Computed values

| Compound | Space group | System | Functional | Remark | Result |
|---|---|---|---|---|---|
| dimerized Si₀.₅Ge₀.₅(100)-(2×1) with all dimer atoms singly capped by hydrogen | - | etch step (*Ge)2(*SiH)Ge• + CHF3(g) → (*Ge)2(*SiH)GeF + CHF2(g) (the dangling bond taking F from CHF3), 1.22 nm² cell | r2SCAN+rVV10 | this method missed its lab check on barriers; one random arrangement of the alloy; semilocal DFT tends to lower or remove radicals' barriers | barrier height ΔE‡ above the adsorbed pre-reaction complex 1.43 eV; saddle-point energy relative to the separated-reactant asymptote 1.21 eV; backward activation energy E_a,b (adsorbed products as reference) 0.85 eV; effective activation energy E_a,eff (largest rise from any state to any subsequent state, desorption included) 1.43 eV |
| [Ru(C₃H₄N₂)₂(OH)(H₂O)₃]²⁺(aq) | - | octahedral, doublet, ligand bound by 2 ring N, protonated at ring N ×2; ligand, in any protonation state: pyrazole | ωB97M-V/SMD//B3LYP-D4 with no outer waters | - | IAO charge on Ru 1.26 e; mean intrinsic atomic orbital charge per pyrazole ligand 0.31 e; average intrinsic atomic orbital (IAO) charge per coordinated water molecule 0.19 e; q_IAO(OH ligand) -0.45 e; most positive H atomic charge (IAO) 0.445 e; spin population at the Ru center 0.85 |
| a-GaZnO (Ga:Zn = 5:1) | - | Ga atom (bonded to 5 O; 3.24 Å from the defect) at an O vacancy with one H 2.8 Å away (charge -1; as H on metal; the missing O was bonded to 3 Ga; the metals nearest to the vacant site are Ga at 1.5 Å, Ga at 1.6 Å, Ga at 2.3 Å, Ga at 2.9 Å and Ga at 3.1 Å) | HSE06 on r2SCAN geometries | such values missed their lab check; a learned potential made the glass; metals trap two of the electrons | NQCC C_Q for Ga-71 20.0 MHz |
| the reaction cod* → cyclo[CCH2CH2CHCHCH2CH2CH]* + H* on Ir(100) | - | cod: 1,5-cyclooctadiene | r2SCAN+rVV10//rev-vdW-DF2 | the same calculation in rev-vdW-DF2 missed its lab check | activation barrier relative to the adsorbed reactant 0.51 eV; energy of the activated complex relative to the reactant in the gas phase -2.78 eV |
| wurtzite AlN | - | pair made of a C-on-N substitution and a Ti-on-Al substitution (CN–TiAl), charge +1, spin 1/2, about C3v symmetry, nucleus: N with 4 Al at 1.89 to 1.93 Å, 5.04 Å from the atom with the most spin | HSE | - | isotropic hyperfine parameter A_iso of ¹⁴N 0.29 MHz; ¹⁴N anisotropic hyperfine constant b (A∥ = a + 2b) 0.32 MHz; ¹⁴N nuclear quadrupole coupling constant 0.23 MHz; EFG asymmetry parameter η 0.00; net unpaired spin inside the atomic Voronoi polyhedron 0.005 electrons; p-projected spin magnetization within the atom's PAW sphere 0.003 electrons |
| Ta at the fcc Rh Σ9 (114)[11̄0] symmetric tilt GB | - | substituting for Rh 3.4 Å from the boundary plane, one solute atom per 1.23 nm² | r²SCAN | this method missed its lab check | dopant or impurity segregation energy, bulk Rh substitutional site as zero (negative if trapped) -0.11 eV |
| hexagonal La2O3 | P-3m1 | F on O's site next to a vacancy of La, charge -3, spin 1/2, on the O site with 4 La at a mean 2.39 Å, about Cs symmetry, nucleus: La with 7 O at 2.32 to 2.72 Å, 6.75 Å from the atom with the most spin | HSE | - | net unpaired spin inside the atomic Voronoi polyhedron 0.005 electrons; d-orbital spin population in the atom's PAW sphere 0.003 electrons; atomic f spin population ρ_f (PAW sphere) 0.001 electrons |
| gaseous MoCl4(NCMe)2 | - | name: bis(acetonitrile)tetrachloromolybdenum | G0W0@ωB97X-D3(BJ)//ωB97X-D3(BJ) | not checked against measurements | binding energy of the occupied level numbered 7 from the HOMO, degenerate sets counted once 11.2 eV; binding energy of the occupied level numbered 8 from the HOMO, degenerate sets counted once 12.0 eV; binding energy of the occupied level numbered 9 from the HOMO, degenerate sets counted once 12.5 eV; binding energy of the occupied level numbered 10 from the HOMO, degenerate sets counted once 12.6 eV; binding energy of the occupied level numbered 11 from the HOMO, degenerate sets counted once 12.8 eV; binding energy of the occupied level numbered 12 from the HOMO, degenerate sets counted once 13.9 eV |
| non-crystalline InGaZnO₄ formed by cooling at 270 kelvin per picosecond | - | O atom (neighbours Ga at 1.86 Å (which has 4 O), In at 2.11 Å (3 O), In at 2.22 Å (5 O); 4.03 Å from the defect) at an O vacancy holding one H (charge 0; as H on metal; the missing O was bonded to 2 In and 1 Ga; nearest metals In at 2.0 Å, In at 2.1 Å, Ga at 2.2 Å, Ga at 3.4 Å and In at 3.5 Å) | HSE06 on r2SCAN geometries | not checked against measurements; a learned potential made the glass; the structure isn't a minimum in HSE06; this form is never the stable one in HSE06 | isotropic component of the ¹⁷O hyperfine tensor -30.7 MHz; ¹⁷O hyperfine tensor eigenvalue closest to zero -21.7 MHz; ¹⁷O hyperfine tensor eigenvalue of second-largest magnitude -21.7 MHz; principal ¹⁷O HFCC (largest in magnitude) -48.7 MHz |
| reaction Co(tmeda)Cl2* → CoCl2* + tmeda* on Si-terminated CoSi2(111) precovered with 6.1 I per nm² | - | 1.49 nm² cell, tmeda: tetramethylethylenediamine | rev-vdW-DF2 | this method missed its lab check on clean surfaces' barriers; the layer rearranges into a higher form than its reference, and a lower one may exist; the search may have missed a lower arrangement of the layer; getting through the layer probably has a higher barrier | energy of the activated complex relative to the reactant in the gas phase -0.14 eV |
| N on O's site near the interface of amorphous SiO2 on amorphous InGaZnO4 | - | 0.3 Å into the amorphous SiO2 from interface 1, at a site bonded to 1 In + 1 Si + 1 Zn | HISS | one site in one model; includes a wider rearrangement of the stack; not converged with the cell's size; the same calculation in HSE06 missed its lab check | disproportionation energy U_eff for 2 D^q → D^(q+1) + D^(q−1), q = +2 -1.11 eV; disproportionation energy U_eff for 2 D^q → D^(q+1) + D^(q−1), q = +1 0.92 eV; disproportionation energy U_eff for 2 D^q → D^(q+1) + D^(q−1), q = 0 0.15 eV |
| the aqueous cleavage of the Hf-O bond of HfF3-OHf(OH)3 (a cluster model of HfO2) by HF with H3O⁺ | - | 3 further explicit waters, etchant at 1 mol/L, its parts already together, a path on which the metal first binds the new group | r2SCAN-D4/SMD//B3LYP-D4 | this method missed its lab check; the change with temperature is unreliable; the metal has fewer neighbors than in many solids, so may react far more easily than its film; the metal may hold too few waters; ωB97M-V's barriers on metals are below measured ones; forms with a further bridge, which can be much lower, were left out | log₁₀(k_TST/s⁻¹) per bond (80 °C, [preassociated etchant] = 1 M) 6.4 |
| reaction CH3* → CH2* + H* on Si-terminated NiSi2(111) precovered with 5.2 CH3 per nm² | - | 1.15 nm² cell | rev-vdW-DF2 | this method missed its lab check on clean surfaces' barriers | activation barrier relative to the adsorbed reactant 1.62 eV; E_a,rev (from separately adsorbed products) 0.79 eV; change in transition-state energy from the clean surface, with both energies relative to the gas 0.02 eV |
| amorphous Al₂O₃ with a surface fluorine density of 7.2 nm⁻² | - | O atom (bonded to C) of intact adsorbed CO2, coverage 0.90 per nm² | PBEsol ΔSCF on r2SCAN+rVV10 geometries | its lab check passed, but had no case like this; one small patch, and a learned potential made the glass; the surface is metastable, as it has a lower form; less sure, as electrons probably drifted into a level that the hole pulls down | E_B(O 1s) (adsorbate-free surface E_vac = 0, calibrated to one experimental line) 542.24 eV; O 1s relative binding energy (substrate line set to zero) 4.50 eV |
| Co diffusion along the Σ11 [11̄0] symmetric tilt boundary with a (113) boundary plane in fcc Cu | - | - | GGA-PBEsol | the same calculation in r2SCAN missed its lab check | energy of the segregated solute minus that at its most stable site in bulk Cu 0.02 eV |
| a-InZnO (In:Zn = 1:1) | - | O atom (bonded to 4 Zn; 3.24 Å from the defect) at an O vacancy holding one H (charge +1; as H on metal; the missing O was bonded to 1 In and 3 Zn; nearest metals In at 1.8 Å, Zn at 2.1 Å, Zn at 2.3 Å, Zn at 3.1 Å and Zn at 3.3 Å) | LAK on r2SCAN geometries | such values missed their lab check; a learned potential made the glass; includes a lasting rearrangement of the glass | ¹⁷O NMR quadrupolar coupling parameter C_Q 2.09 MHz |